First-principles data

## Ti3SiCN in P-3m1
r2SCAN meta-GGA results
lattice parameter a: 3.019 Å
unit-cell parameter c: 17.70 Å

## CaRh2GaSi in P4/nmm, Zn substituting for Ga, 1 in 6
HSE06 hybrid DFT results
electronic density of states near the Fermi level (within about 0.4 eV): 0.272 states/eV per atom

## monoclinic V$_5$As$_3$ in C2/c, germanium atom occupying an arsenic lattice site (Ge$_{As}$) (next to 2 As and 8 V), 1 in every 12 substituted
HSE06 hybrid DFT results
substitution energy: -0.27 eV

## monoclinic Mg$_2$Sc$_2$MnS$_6$ in C2/m
PET-OMat-S (machine-learned potential) results
enthalpy of formation: -1.48 eV per atom

## Pb3Sn3SeTe5 in P2/m, Al substituting for Pb (next to 6 Te), 1 in 6
LAK results
remark: doubtful: it includes the strain energy of another functional's geometry
substitution energy: 1.31 eV

## orthorhombic YCu$_2$Zn in Pnma, (100) surface, 3.4 Å thick
DFT-LDA results
remark: doubtful: it includes the strain energy of another functional's geometry
E$_{surf}$: 1.93 J m⁻²

## tetragonal ZnIn$_2$SnAs$_4$ in I$\bar{4}$2m, gallium atom occupying a zinc lattice site (GaZn), 1 in every 4 substituted
r2SCAN meta-GGA results
remark: doubtful
substitution energy: 0.47 eV

## cubic SrSiO$_3$ in Pm$\bar{3}$m, neutral strontium-on-silicon antisite defect (SrSi), 40-atom supercell, referenced to the pure elements
DFT (PBEsol) results
remark: doubtful
ΔE$_f$: 8.15 eV

## rhombohedral BaSr$_2$Mg$_2$In$_2$ in R$\bar{3}$m
HSE06 hybrid DFT results
electronic density of states near the Fermi level (within about 0.2 eV): 0.300 states/eV per atom

## trigonal Zr$_3$Cr$_8$Al in P3m1, neutral aluminum-on-chromium antisite defect (AlCr) (site 1 of 4), periodic cell with 36 atoms
DFT (PBEsol) results
electronic density of states near the Fermi level (within about 0.4 eV): 1.021 states/eV per atom

## hexagonal Ca$_3$RhGa$_3$Ge$_2$ in P$\bar{6}$2m
DFT (PBEsol) results
lowest Γ-point phonon frequency excluding acoustic modes (imaginary reported as negative): 98.33 cm^-1

## rhombohedral LaHCl$_2$ in R3m, two-dimensional crystal, 1-layer slab
r2SCAN+D3(BJ) results
electron affinity (EA): 3.20 eV

## rhombohedral Pb$_3$CdS$_2$Se$_2$ in R$\bar{3}$m, (10$\bar{1}$0) surface, 6.0 Å thick
r2SCAN meta-GGA results
electron affinity (EA): 4.33 eV

## Ca2Cu3O5 in Cmmm
DFT (PBEsol) results
V/N: 11.6 Å³ per atom

## tetragonal Cd$_2$HgS$_2$Se in I$\bar{4}$m2
HSE06 hybrid DFT results
calculated largest gap near E$_F$: 1.282 eV
calculated energy gap between occupied and unoccupied states: 1.282 eV

## monoclinic ordered Ta$_{0.5}$Nb$_{0.5}$I$_3$Br in C2
PBEsol+DMFT results
largest persistent d-electron local moment in the paramagnet: 0.035 Bohr magnetons
maximum instantaneous local moment of a d shell: 1.615 Bohr magnetons

## orthorhombic LaPdAs in Cmcm
SevenNet-0 (machine-learned potential) results
bulk modulus B: 88 GPa

## rhombohedral HfTi$_4$Al$_2$C$_3$ in R3m, tin atom occupying an aluminum lattice site (SnAl) (next to 6 Al, 3 Hf and 3 Ti), 1 in every 8 substituted
OFR2 results
electronic density of states near the Fermi level (within about 0.4 eV): 0.327 states/eV per atom

## rhombohedral MnFe$_3$Co$_3$ in R3m, (11$\bar{2}$0) surface, 4.9 Å thick
MACE-MPA-0 (machine-learned potential) results
E$_{surf}$: 2.47 J m⁻²

## monoclinic ordered Ga$_{0.5}$Al$_{0.5}$P$_{0.75}$Sb$_{0.25}$ in Pm
HSE06 hybrid DFT results
calculated largest gap near E$_F$: 1.136 eV
calculated energy gap between occupied and unoccupied states: 1.136 eV

## hexagonal ScSe in P6$_3$/mmc, sulfur atom occupying a selenium lattice site (SSe) (site 1 of 2), 1 in every 16 substituted
HSE06 hybrid DFT results
substitution energy: -0.80 eV

## hexagonal Y$_3$NiGa$_3$Si$_2$ in P$\bar{6}$2m
PET-OMat-S (machine-learned potential) results
remark: without LO-TO splitting
ω$_{max}$(Γ): 304 cm^-1

## trigonal Y$_2$H$_2$ClI$_3$ in P3m1, selenium atom occupying a chlorine lattice site (SeCl), 1 in every 4 substituted
r2SCAN+D3(BJ) results
lattice parameter a: 3.945 Å
unit-cell parameter c: 14.73 Å
mean distance between the dopant and its 6 nearest neighbours: 2.884 Å
ΔV/V (per-atom volumes): -0.096 %

## monoclinic Ca$_3$Pd$_2$Au$_7$ in C2/m, (100) surface, 4.5 Å thick
r2SCAN+SOC results
remark: doubtful
work function Φ: 3.90 eV

## sillimanite (Al$_2$SiO$_5$), manganese atom occupying an aluminum lattice site (MnAl) (6-fold site), 1 in every 8 substituted
DFT (PBEsol) results
substitution energy: 4.01 eV

## cubic HfAuCuZn in F$\bar{4}$3m, (110) surface, 8.9 Å thick
r2SCAN meta-GGA results
electronic density of states near the Fermi level (within about 0.2 eV): 0.504 states/eV per atom

## cubic ZrZn$_3$ in Pm$\bar{3}$m, neutral zinc vacancy defect (VZn), Zr-rich environment, 32 atoms per supercell
r2SCAN meta-GGA results
ΔE$_f$: 1.31 eV

## Ti$_2$ZnN MAX phase, vanadium atom occupying a titanium lattice site, 1 in every 16 substituted
HSE06 hybrid DFT results
electronic density of states near the Fermi level (within about 0.4 eV): 0.359 states/eV per atom

## VB3 in C2/m
HSEsol results
electronic density of states near the Fermi level (within about 0.4 eV): 0.138 states/eV per atom

## monoclinic MgHgZnTe$_3$ in Cm, (010) surface, 6.7 Å thick
r2SCAN meta-GGA results
ionization energy: 5.50 eV

## orthorhombic In$_2$GaAl$_3$Sb$_6$ in Pmm2, neutral indium vacancy defect (VIn), periodic cell with 48 atoms
r2SCAN meta-GGA results
calculated largest gap near E$_F$: 0.652 eV
calculated energy gap between occupied and unoccupied states: 0.000 eV

## Sr3Au2Sn2 in C2/m, (001) surface, 15.1 Å film
r2SCAN meta-GGA results
electronic density of states near the Fermi level (within about 0.2 eV): 0.770 states/eV per atom